r2SCAN meta-GGA run on TaCoAu2 (space group P4mm) finished: bulk resistivity times mean free path along the axis where the product is largest = 23.0 ×10⁻¹⁶ Ω m²